[WC] rhombohedral Ca2NiCu(11-20) (R3m), thickness t = 4.0 Å: surface energy = 1.07 J/m2
[MACE-MPA-0 (machine-learned potential)] orthorhombic ZrCuSn(010) (Pnma), thickness t = 8.6 Å: surface energy = 1.34 J/m2
[PBEsol] trigonal InCdGaF6 (P312), S substituting for F (SF), site fraction 1/18 (remark: doubtful: the result may have an error that comes from the set-up or the analysis): largest spin moment on one atom = 0.221 μB
[r2SCAN] ZrTa5Mo6 (C2/m), neutral Mo vacancy (14-fold site), 24-atom cell, from the pure elements: formation energy = 2.86 eV
[PBEsol] Sn3Si3N8 (C2), neutral N vacancy (site 1 of 4), 28-atom cell, from the pure elements: formation energy = 1.97 eV
[r2SCAN] triclinic Au7Sb3 (P-1), neutral Au antisite on the Sb site (AuSb) (10-fold site), supercell size: 30 atoms: density of states within about 0.4 eV of the Fermi level = 0.360 states/eV per atom
[LDA] tetragonal K3PdH5 (P4/mbm), neutral Pd-site vacancy (VPd), 36-atom simulation cell, with respect to the elemental phases (remark: doubtful: it includes the strain energy of another functional's geometry): formation energy = 3.05 eV
[r2SCAN] hexagonal LaAl3Ge2 (P63/mmc), neutral Al antisite on the La site (AlLa), supercell size: 48 atoms: mean outward shift of the defect site's first shell of neighbours = -0.067 Å, largest shift of a host atom = 0.086 Å
[HSE06] monoclinic Pb3CdSeTe3(010) (Cm), thickness t = 4.4 Å: ionization potential = 5.33 eV
[r2SCAN] hexagonal Cr2RhN (P-6m2), neutral N-site vacancy (VN), supercell size: 36 atoms: mean outward shift of the defect site's first shell of neighbours = 0.037 Å, largest shift of a host atom = 0.051 Å
[optB88-vdW] trigonal Hf3Zr2TaN6 (P3m1), S substituting for N (SN) (site 5 of 6), site fraction 1/24: density of states within about 0.4 eV of the Fermi level = 0.291 states/eV per atom
[HSE06] monoclinic Ca2PtAu(010) (P21/m), thickness t = 4.4 Å: calculated band gap = 0.00 eV
[r2SCAN] tetragonal MgLaZnIn2 (I-4m2), neutral Zn-site vacancy (VZn), supercell size: 25 atoms: density of states within about 0.4 eV of the Fermi level = 0.417 states/eV per atom
[PBEsol] Rb2NaIrCl6 (P-3m1), (11-20) surface, 14.0 Å film: surface energy = 0.15 J/m2
[r²SCAN+SOC] tetragonal Ni4AuAl3 (P4/mmm), Pb substituting for Al (PbAl) (site 1 of 3), site fraction 1/12: substitution energy = 3.34 eV
[HSE06] La2Cu4AlSn3 (C222), Ga substituting for Sn (4-fold site), 1 in 9: substitution energy = 0.14 eV